Al$_{10}$NiMo (R$\bar{3}$), Li replacing Ni, sublattice concentration 1/4
functional: PBEsol
density of states within about 0.4 eV of the Fermi level: 0.479 states/eV per atom